Calculated properties

crystal, space group, system, method, result
InGa3NSb3, Cm, -, MACE-MPA-0 (machine-learned potential), frequency of the lowest Γ-point optical mode (negative values denote imaginary frequencies) -129.3 cm^-1
VCo2Zn, P4/mmm, +3% shear strain between [110] and [001], HSE06 hybrid DFT, frequency of the lowest Γ-point optical mode (negative values denote imaginary frequencies) 172.8 cm^-1
WPtAg, P4/nmm, -, MACE-MPA-0 (machine-learned potential), frequency of the lowest Γ-point optical mode (negative values denote imaginary frequencies) 29.03 cm^-1
KAgZnS2, P2/c, -, r2SCAN meta-GGA, frequency of the lowest Γ-point optical mode (negative values denote imaginary frequencies) 33.33 cm^-1; average ε∞ 4.530; directionally averaged long-wavelength refractive index 2.128
SnZrCl6, R-3, +1.6% uniaxial strain along [0001], r2SCAN meta-GGA, frequency of the lowest Γ-point optical mode (negative values denote imaginary frequencies) 28.09 cm^-1
Pd3PtAg2S6, P-3m1, -, DFT (PBEsol), frequency of the lowest Γ-point optical mode (negative values denote imaginary frequencies) 59.84 cm^-1
Pb5C4Ge, I-4m2, +1% biaxial strain in the (001) plane, r2SCAN meta-GGA, frequency of the lowest Γ-point optical mode (negative values denote imaginary frequencies) 31.68 cm^-1
In3AlSb2As2, R3m, -, r2SCAN meta-GGA, frequency of the lowest Γ-point optical mode (negative values denote imaginary frequencies) 30.11 cm^-1
thallium niobate, R3m, -, HSE06 hybrid DFT, frequency of the lowest Γ-point optical mode (negative values denote imaginary frequencies) 104.2 cm^-1
Ir2Si, P-62m, -, PET-OMat-S (machine-learned potential), frequency of the lowest Γ-point optical mode (negative values denote imaginary frequencies) 19.14 cm^-1
Sr4GeS5, I4, -, DFT (PBEsol), frequency of the lowest Γ-point optical mode (negative values denote imaginary frequencies) 34.96 cm^-1; average ε∞ 5.859; directionally averaged long-wavelength refractive index 2.420; linear birefringence (e-ray index minus o-ray index) -0.062
NaFeS3, R-3, -1% biaxial strain in the (0001) plane, r2SCAN meta-GGA, frequency of the lowest Γ-point optical mode (negative values denote imaginary frequencies) 68.24 cm^-1